formula & system & functional & result \\
\hline
second transition state in the aqueous cleavage of the Si-O bond of Si(CH(CH3)2)(OH)2-OSiH3 (a cluster model of a low-k film or a silane's monolayer) by F⁻ & 3 further explicit waters, etchant at 1 mol/L, associative path; at this point: Si-O breaks & B3LYP-D4/C-PCM & Si(central)–O(leaving) bond length 2.277 Å; magnitude of the imaginary vibrational frequency 167 1/cm \\
first transition state in the aqueous cleavage of the Si-O bond of Si(OH)3-OSn(OH)3 (a cluster model of a silicate of Sn) by HF2⁻ & 3 further explicit waters, etchant at 1 mol/L, associative path; at this point: Si-F forms & B3LYP-D4/C-PCM & Si(central)–O(leaving) bond length 1.628 Å; magnitude of the imaginary vibrational frequency 152 1/cm; forming Si–F bond distance 2.078 Å; angle θ between the incipient bond and the bond to the leaving group (LG) 87 deg \\
intermediate in the aqueous cleavage of the Si-O bond of Si(OSiH3)2(CH3)-OSiH3 (a cluster model of a low-k organosilicate) by water (helped by H2SO4) & 3 further explicit waters, etchant at 1 mol/L, its parts already together, associative path; at this point: adduct & B3LYP-D4/C-PCM & Si(central)–O(leaving) bond length 2.006 Å \\
third transition state in the aqueous cleavage of the Si-O bond of Si(OH)3-OAs(OH)2 (a cluster model of arsenic-doped oxide) by water (helped by H3PO4) & 3 further explicit waters, etchant at 1 mol/L, associative path; at this point: Si-O breaks and 2 H transfers & B3LYP-D4/C-PCM & Si(central)–O(leaving) bond length 2.209 Å; magnitude of the imaginary vibrational frequency 151 1/cm \\
second transition state in the aqueous cleavage of the Si-O bond of Si(OSiH3)2(CH3)-OSiH3 (a cluster model of a low-k organosilicate) by HF2⁻ with NH4⁺ & 3 further explicit waters, etchant at 1 mol/L, its parts already together, associative path; at this point: Si-O breaks and H transfer & B3LYP-D4/C-PCM & Si(central)–O(leaving) bond length 2.127 Å; magnitude of the imaginary vibrational frequency 64 1/cm \\
first transition state in the aqueous cleavage of the Si-O bond of Si(OH)3-OGe(OH)3 (a cluster model of SiGe's oxide) by H3PO4 & 3 further explicit waters, etchant at 1 mol/L, associative path; at this point: Si-O forms & B3LYP-D4/C-PCM & Si(central)–O(leaving) bond length 1.652 Å; magnitude of the imaginary vibrational frequency 121 1/cm; forming Si–O bond distance 2.172 Å; angle θ between the incipient bond and the bond to the leaving group (LG) 84 deg \\
first transition state in the aqueous cleavage of the Si-O bond of Si(OSiH3)2(NH2)-OSiH3 (a cluster model of silicon oxynitride) by OH⁻ & 3 further explicit waters, etchant at 1 mol/L, associative path; at this point: Si-O forms & B3LYP-D4/C-PCM & Si(central)–O(leaving) bond length 1.643 Å; magnitude of the imaginary vibrational frequency 123 1/cm; forming Si–O bond distance 2.509 Å; angle θ between the incipient bond and the bond to the leaving group (LG) 82 deg \\
second transition state in the aqueous cleavage of the Si-O bond of Si(NHSiH3)2(OH)-OSiH3 (a cluster model of silicon oxynitride) by HF2⁻ & 3 further explicit waters, etchant at 1 mol/L, associative path; at this point: Si-O breaks and H transfer & B3LYP-D4/C-PCM & Si(central)–O(leaving) bond length 1.936 Å; magnitude of the imaginary vibrational frequency 166 1/cm \\
the third intermediate in the aqueous cleavage of the Si-O bond of SiF3-OSi(CH3)3 (a cluster model of a silylated oxide or low-k film) by water (helped by H3PO4) & 3 further explicit waters, etchant at 1 mol/L, associative path; at this point: adduct & B3LYP-D4/C-PCM & Si(central)–O(leaving) bond length 1.863 Å \\
Si(OCH3)3(CH2CH2CH3)···Si(OH)(CH3)(OSiH3)2 pre-reactive complex leading to Si(CH3)(OSiH3)2(OSi(OCH3)2(CH2CH2CH3)) + CH3OH in the gas phase & singlet; second reactant: a molecular model of a silanol beside a methyl; surface modeled: a low-k organosilicate & ωB97X-D3(BJ) & silicon–oxygen distance for the bond that the reaction cleaves 1.65 Å; Mayer bond order (MBO) of the Si–O bond cleaved during the reaction 1.07; hydrogen–oxygen distance for the bond that the reaction cleaves 0.97 Å; Mayer bond order (MBO) of the H–O bond cleaved during the reaction 0.89; silicon–oxygen distance for the bond that the reaction forms 3.77 Å; MBO of the Si–O bond that forms in the reaction 0.00 \\
second intermediate in the aqueous cleavage of the Si-O bond of Si(CH2Cl)(OH)2-OSiH3 (a cluster model of a low-k film or a silane's monolayer) by water & 3 further explicit waters, in pure water, associative path; at this point: adduct & B3LYP-D4/C-PCM & Si(central)–O(leaving) bond length 1.952 Å \\
first intermediate (IM1) of the aqueous Si(OSiH3)3-OSiH3 + H3PO4 reaction (Si–O cleavage, SiO2 cluster model) & 3 further explicit waters, etchant at 1 mol/L, associative path; at this point: adduct & B3LYP-D4/C-PCM & Si(central)–O(leaving) bond length 1.693 Å \\
product complex of the gas-phase ligand exchange Ir(acac)(CO)2 + SiH2I2 → IrI(CO)2 + SiH2IOC(CH3)(CHC(CH3)(O)) & singlet; acac: acetylacetonate & ωB97X-D3(BJ) & silicon–oxygen distance for the bond that the reaction forms 1.71 Å; MBO of the Si–O bond that forms in the reaction 1.63 \\
first intermediate in the aqueous cleavage of the Si-O bond of SiF3-OSi(CH3)3 (a cluster model of a silylated oxide or low-k film) by HF with H3O⁺ & 3 further explicit waters, etchant at 1 mol/L, its parts already together, associative path; at this point: adduct & B3LYP-D4/C-PCM & Si(central)–O(leaving) bond length 1.662 Å \\
second transition state in the aqueous cleavage of the Si-O bond of SiF3-OSi(CH3)3 (a cluster model of a silylated oxide or low-k film) by HF & 3 further explicit waters, etchant at 1 mol/L, associative path; at this point: Si-O forms and 2 H transfers & B3LYP-D4/C-PCM & Si(central)–O(leaving) bond length 1.698 Å; magnitude of the imaginary vibrational frequency 63 1/cm; forming Si–O bond distance 2.866 Å; angle θ between the incipient bond and the bond to the leaving group (LG) 76 deg \\
the first intermediate in the aqueous cleavage of the Si-O bond of Si(OH)2F-OSi(OH)3 (a cluster model of SiO2) by HF with acetic acid & 3 further explicit waters, etchant at 1 mol/L, its parts already together, associative path; at this point: adduct & B3LYP-D4/C-PCM & Si(central)–O(leaving) bond length 1.655 Å \\